{"compound": "CuPtSe2", "space_group": "P2_1/m, #11", "method": "PET-MAD, harmonic, on a structure that the potential relaxed and DFT didn't", "wavenumber of the lowest-lying q = 0 optical phonon computed with an ML potential (negative for an unstable mode) [cm-1]": 6, "ω_max(Γ) (MLIP, no LO-TO splitting) [cm-1]": 255, "MLIP-predicted frequency of the softest cell-doubling mode (negative for an unstable mode) [cm-1]": 3, "most negative phonon frequency (MLIP, 0 if no imaginary modes) [cm-1]": 0, "highest phonon wavenumber calculated with a machine-learning force field [cm-1]": 273, "mean phonon frequency ⟨ω⟩ (MLIP) [cm-1]": 156}
{"compound": "InAlSnO4", "space_group": "C2/m, #12", "method": "r2SCAN+rVV10", "formation enthalpy [eV atom⁻¹]": -2.2}
{"compound": "BaV3NS4", "space_group": "Pm, #6", "method": "r²SCAN", "cell volume per atom [Å³ per atom]": 20}
{"compound": "Sr8Mo8O23", "space_group": "I4/mmm", "system": "element: Mo", "method": "r²SCAN", "average screening contribution to the Mo 3d5/2 shift [eV]": -0.33}
{"compound": "GeRuO4", "space_group": "Cmmm, #65", "system": "spin-paired calculation", "method": "r²SCAN", "formation enthalpy [eV atom⁻¹]": -1.4}
{"compound": "InMoN2", "space_group": "P-3, #147", "method": "r²SCAN", "theoretical density [g/cm3]": 7.86, "energy relative to competing phases [meV/atom]": 67, "atomization energy per atom [eV atom⁻¹]": 4.70, "DOS(EF) [per eV per atom]": 0.11}
{"compound": "La3V6Ge5", "space_group": "P2/m, #10", "method": "r²SCAN", "formation enthalpy [eV atom⁻¹]": -0.6}
{"compound": "aluminum orthoniobate", "space_group": "I4_1md, #109", "method": "r²SCAN", "cell volume per atom [Å³ per atom]": 10}